First-principles data

MACE-MPA-0 (machine-learned potential) gives the Co-Ni-Ru compound CoNi₂Ru (space group Cmmm) a G_Hill of 112.9 GPa, a modulus of elasticity (Hill average) of 292.0 GPa, a Voigt-Reuss-Hill Poisson ratio ν_VRH of 0.293, a polycrystalline longitudinal sound velocity of 6.300 km/s, a polycrystalline transverse sound velocity of 3.411 km/s and a Debye characteristic temperature from elastic data of 496.9 K.